Crystal & System & Theory & Remark & Log10 of the rate constant of the reaction from the adsorbed state in s⁻¹ (250 °C) \\
\hline
amorphous SiO2 with 4.1 OH/nm² & reaction O-H* + Ru(dmbd)(CO)3 → O-Ru(CO)3(dmbd·H)* (Ru(dmbd)(CO)3 = tricarbonyl(2,3-dimethylbutadiene)ruthenium) at a full inhibitor layer of trimethoxy(propyl)silane (bound by Si(nPr)(OMe)3 + H* → SiC5H13O2* + CH4O; 2.8 per nm²), 1.45 nm² slab cell, gas phase at 10 Pa & transition-state theory on HSE06-D3(BJ)//r2SCAN+rVV10 & not checked against measurements; from a constrained structure, not a true saddle; one patch of a glass that a learned potential made; the slab has a lower form; with estimated vibrations & -42.9 \\